Q: What does HSE12s give for a monoclinic Pt$_7$Ag$_5$(100) slab in P2/m (11.9 Å thin film)?
A: The DOS near E$_F$ (about ±0.2 eV) is 0.435 states/eV per atom.

Task: estimate the PBEsol result for an orthorhombic WRuCu$_2$Al$_6$(010) slab in Amm2 (6.4 Å thin film) (remark: doubtful).
Answer: DOS near E$_F$ (about ±0.2 eV) 0.445 states/eV per atom

Q: What does HSE06 give for a (001) film of CaPdIn2 (about 8 Å thick, with Al for the outermost In) (remark: doubtful)?
A: The DOS near E$_F$ (about ±0.2 eV) is 0.393 states/eV per atom.

Q: What does HSE06 give for hexagonal IrB$_3$ in P-6m2?
A: The DOS near E$_F$ (about ±0.2 eV) is 0.292 states/eV per atom and the Fermi-surface average of v$_F$ is 7.427 10⁵ m/s.

Q: What does r²SCAN give for a tetragonal Mg$_4$PdAl(100) slab in I422 (10.1 Å thin film) (remark: doubtful)?
A: The DOS near E$_F$ (about ±0.2 eV) is 0.423 states/eV per atom.

Task: estimate the PBEsol result for a tetragonal Mg$_2$PtSn(110) slab in P4/mmm (4.4 Å thin film) (remark: doubtful).
Answer: DOS near E$_F$ (about ±0.2 eV) 0.338 states/eV per atom

Task: estimate the rev-vdW-DF2 result for a (110)-cut slab of Cr$_4$Al (t$_{film}$ ≈ 9 Å, surface ∥ parent {310}_cubic, outermost Cr → Mo).
Answer: DOS near E$_F$ (about ±0.2 eV) 0.835 states/eV per atom

Task: estimate the vdW-DF-cx result for a (100)-cut slab of MoAl (approximately 8 Å thick, with Pt on the outermost Al sites).
Answer: DOS near E$_F$ (about ±0.2 eV) 0.551 states/eV per atom

Q: What does HSE06 give for the (001) surface of TaAlB in Cmcm (4.6 Å film) (remark: doubtful)?
A: The DOS near E$_F$ (about ±0.2 eV) is 0.278 states/eV per atom.

Q: What does r²SCAN give for a cubic ZrAu$_2$Ga(110) slab in Fm-3m (11.6 Å thin film)?
A: The DOS near E$_F$ (about ±0.2 eV) is 0.511 states/eV per atom.

Task: estimate the HSE06 result for a (110)-cut slab of YAuAgIn (approximately 10 Å thick, with Pd on the outermost Ag sites).
Answer: DOS near E$_F$ (about ±0.2 eV) 0.407 states/eV per atom

Task: estimate the PBEsol result for an orthorhombic Fe$_3$N$_2$(001) slab in Pnma (11.0 Å thin film).
Answer: DOS near E$_F$ (about ±0.2 eV) 0.734 states/eV per atom, DOS spin polarization near E$_F$ -32.54 % and maximum local spin moment 2.024 Bohr magnetons